DFT results

compound & symmetry & system & functional & result & measured \\
\hline
MgCdSeTe & Pmm2 & - & PBEsol & wavenumber of the lowest-lying optical phonon at the Brillouin zone centre (negative if imaginary) 44.12 cm⁻¹ & - \\
BaO6SrV2 & No. 187 & - & PET-OMat-S (machine-learned potential) & wavenumber of the lowest-lying optical phonon at the Brillouin zone centre (negative if imaginary) -97.59 cm⁻¹ & - \\
Nb2O5 & Pbam & +1% uniaxial strain along [010], other dimensions held & PBEsol & wavenumber of the lowest-lying optical phonon at the Brillouin zone centre (negative if imaginary) 47.13 cm⁻¹; average high-frequency dielectric constant 4.395; directionally averaged long-wavelength refractive index 2.096 & unstrained Nb2O5 (B, C2/c): refractive index 2.64 (at 632.8 nm) \\
As2In3P & No. 25 & (001) in-plane biaxial strain of -2% & MACE-MPA-0 (machine-learned potential) & wavenumber of the lowest-lying optical phonon at the Brillouin zone centre (negative if imaginary) 35.88 cm⁻¹ & - \\
Cu2H2Pd & No. 139 & - & SevenNet-0 (machine-learned potential) & wavenumber of the lowest-lying optical phonon at the Brillouin zone centre (negative if imaginary) 115.9 cm⁻¹ & - \\
wurtzite BrLi & No. 186 & - & PBE+D3 & wavenumber of the lowest-lying optical phonon at the Brillouin zone centre (negative if imaginary) 42.67 cm⁻¹ & - \\
orthorhombic BaO3Ti & - & (100) in-plane biaxial strain of -2% & PBEsol & wavenumber of the lowest-lying optical phonon at the Brillouin zone centre (negative if imaginary) -201.9 cm⁻¹; average high-frequency dielectric constant 6.471; directionally averaged long-wavelength refractive index 2.544 & unstrained BaO3Ti (P4mm): electronic permittivity 5.8 (square of refractive index); unstrained BaO3Ti (orthorhombic, Amm2): refractive index 2.395 (at 589 nm, least principal value) \\
H3KSn & No. 221 & - & LDA & wavenumber of the lowest-lying optical phonon at the Brillouin zone centre (negative if imaginary) -1288 cm⁻¹ & - \\
CuZnS2 & P3m1 & - & PBEsol & wavenumber of the lowest-lying optical phonon at the Brillouin zone centre (negative if imaginary) 70.96 cm⁻¹ & - \\
orthorhombic tridymite (O2Si) & No. 20 & - & PBE & wavenumber of the lowest-lying optical phonon at the Brillouin zone centre (negative if imaginary) 46.88 cm⁻¹; average high-frequency dielectric constant 2.192; directionally averaged long-wavelength refractive index 1.480 & O2Si (amorphous): electronic permittivity 2.13; O2Si (quartz, P3121): refractive index 1.55 (visible range) \\
2H-MoTe2 & No. 194 & - & r²SCAN+rVV10 & wavenumber of the lowest-lying optical phonon at the Brillouin zone centre (negative if imaginary) 23.62 cm⁻¹ & - \\
rutile HfO2 & P42/mnm & - & r2SCAN & wavenumber of the lowest-lying optical phonon at the Brillouin zone centre (negative if imaginary) 99.79 cm⁻¹ & - \\